First-principles data

At the r2SCAN+rVV10 level, the (1 0 3) Ho3SnSe2 surface [Immm, no. 71] shows an E_vac − EF of 3.37 eV.
According to r²SCAN, the (1 0 1) AgCuZnSiTeS3 surface [P1, no. 1] has an E_surf of 0.42 J/m².